{"formula": "interstitial O near the interface of amorphous Al2O3 on amorphous In3GaZn2O8", "case": "2.3 Å into the amorphous Al2O3 from interface 1, bonded to 2 O at charge +2, bonded to 1 Al + 1 In + 1 Zn at charge -2", "xc": "HSE06 hybrid DFT", "remark": "one site in one model; a metastable level; its depth differs with its charge; this method missed its lab check", "(-1/-2) charge transition level above the VBM of amorphous In3GaZn2O8 [eV]": 1.85, "E_CBM(a-In3GaZn2O8) − ε(-1/-2) [eV]": 0.42, "(-1/-2) charge transition level above the VBM of amorphous Al2O3 [eV]": 1.67, "E_CBM(a-Al2O3) − ε(-1/-2) [eV]": 3.76}
{"formula": "Al(CH3)2 adsorbed on the CH2CHCH2-precovered (3.2 nm⁻²), Al/Ni-terminated NiAl(110) surface", "case": "0.94 nm² cell", "xc": "RPBE//rev-vdW-DF2", "remark": "the same calculation in rev-vdW-DF2 missed its lab check on clean surfaces", "formation energy referenced to solid Al and gas-phase CH4 and H2 [eV]": 1.42, "adsorption energy difference from the bare surface (positive if weaker) [eV]": 0.60}
{"formula": "an O vacancy holding one H in amorphous In-W-Zn oxide (In:W:Zn = 3:1:2)", "case": "mean over sites, Fermi level at the conduction band minimum, against ½O2 and ½H2", "xc": "r2SCAN meta-GGA", "remark": "a learned potential made the glass; not checked against measurements; single trapped electrons weren't searched, and may be lower in hybrids; at some sites another trap is over 1 eV lower", "E^f (q = -1) [eV]": 4.00}
{"formula": "Si(NH2)2(OH)-NHSiH3 + H3PO4 reaction in water (Si–N bond breaking, silicon nitride cluster model)", "case": "1 further explicit water, etchant at 1 mol/L, associative path", "xc": "LC-ωPBE-D3(BJ)/SMD//B3LYP-D4", "remark": "this method missed its lab check; no saddle was found, so a constrained structure stands in for it", "fourth transition-state free energy with respect to infinitely separated reactants (silicon–nitrogen bond cleavage, 25 °C) [kJ/mol]": -42.2}